First-principles data

## Si: the Si(001) surface with 2 As, 1 P and 1 H added, structure f4c038
PBEsol results
total energy change from the initial state: -0.59 eV